{"compound": "Ba2SrCa", "space_group": "P4mm", "method": "WC", "mean density of states in a window of roughly ±0.2 eV centred on EF [states/eV per atom]": 1.091, "Fermi velocity averaged over the Fermi surface [10⁵ m/s]": 2.539}
{"compound": "FeNi4Al3", "space_group": "Cmmm", "method": "PBEsol", "remark": "not the ground state; doubtful: the cell and its end members may not have kept one structure", "E_mix (ref. Fe5Al3 and Ni5Al3, both Cmmm) [meV atom⁻¹]": 27.67}
{"compound": "YPt2Ni3", "space_group": "P6/mmm", "system": "neutral antisite Ni on the Pt sublattice (NiPt), 36 atoms/cell", "method": "PBEsol", "remark": "doubtful", "total magnetic moment per cell [μB]": 4.174}
{"compound": "K2IrCl2Br4", "space_group": "C2/m", "system": "(110)-oriented surface, 11.5 Å slab", "method": "HSE06", "VBM depth below vacuum [eV]": 6.82}
{"compound": "K2SrSnBr6", "space_group": "R3", "system": "substitutional Te impurity at the Br site (TeBr) (site 2 of 2), doped with 16.7% tellurium", "method": "rSCAN", "remark": "doubtful: the moment doesn't fit the electron count, so bands are partly filled on this k-mesh", "total magnetic moment per cell [μB]": 0.500, "maximum atom-resolved spin moment [μB]": 0.214}
{"compound": "VO2", "space_group": "I4/m", "system": "(101)-oriented surface, 8.1 Å slab", "method": "PBEsol", "surface energy γ [J/m²]": 0.82}
{"compound": "Ag2CdO4", "space_group": "C2/c", "system": "substitutional Hg impurity at the Cd site (HgCd), 1 of 4 replaced", "method": "RS-DDH", "theoretical largest gap near EF [eV]": 1.801, "theoretical energy of the lowest unoccupied state relative to the highest occupied state [eV]": 1.801}
{"compound": "RhGaSb", "space_group": "F-43m", "method": "r2SCAN+rVV10", "remark": "doubtful: it includes the strain energy of another functional's geometry", "formation enthalpy [eV/atom]": -0.44}
{"compound": "La3RhAl3Ge2", "space_group": "P-62m", "system": "(10-10)-oriented surface, 6.2 Å slab", "method": "r2SCAN", "surface energy γ [J/m²]": 1.03}
{"compound": "Tl2CuAsO4", "space_group": "P21", "system": "P substituting for As, 1 in 4", "method": "HSE06", "length of lattice vector a [Å]": 6.660, "unit cell dimension b [Å]": 5.394, "cell parameter along the c axis [Å]": 8.891, "mean distance between the dopant and its 4 nearest neighbours [Å]": 1.545, "ΔV_atom/V_atom [%]": -1.392}
{"compound": "Zr2TaTiO8", "space_group": "C222", "method": "r2SCAN", "D_calc [g/cm³]": 5.507, "⟨dNN⟩ [Å]": 2.007, "length of lattice vector a [Å]": 5.620, "unit cell dimension b [Å]": 10.30, "cell parameter along the c axis [Å]": 5.615, "average distance from Zr to its 6 nearest neighbors [Å]": 2.090}
{"compound": "NiZn13", "space_group": "C2/m", "method": "PET-OMat-S (machine-learned potential)", "mean atomic volume [Å³/atom]": 14.6}